Simulation summary

With DFT-r2SCAN, we obtain for Cs5Ca10Br2Cl2F21 [Cmcm] a density of 3.80 g/cm³, an energy above competing phases of 40 meV/atom and a cohesive energy of 4.92 eV/atom.